Compound	System	Method	Remark	Ligand-uptake reaction energy [eV]
α-AlF3(11-20)	reaction AlBr2* + F* + SiBr4(g) → AlBr3* + SiFBr3(g) at a top Al atom (originally bonded to 5 F), 1.39 nm² cell	rev-vdW-DF2//r²SCAN+rVV10	not checked against measurements; a state may be metastable	0.15
HfF4 surface with (-111) orientation	reaction HfCl2* + F* + SiCl4(g) → HfCl3* + SiFCl3(g) at a top Hf atom (originally bonded to 6 F), surface unit cell of 1.78 nm²	HSE06-D3(BJ)//r²SCAN+rVV10	not checked against measurements; a state may be metastable	-0.03